Calculated properties

At the DFT-HSE06 level, a normal Ga–O bond near the Al2O3/Al0.25Ga0.75N interface on the (0001) face (0.1 Å into the amorphous Al2O3 from interface 1, the Ga face, (0001), of Al0.25Ga0.75N against Al2O3, total charge 0, reaction: Ga-O + H2 → Ga-H + H-O) (remark: one path at one site in one model; not checked against measurements) shows an energy of the initial state relative to the neutral site alone and H2 in the gas of 1.79 eV, an energy of the transition state relative to the neutral site alone and H2 in the gas of 2.67 eV and an energy of the final state relative to the neutral site alone and H2 in the gas of 2.20 eV.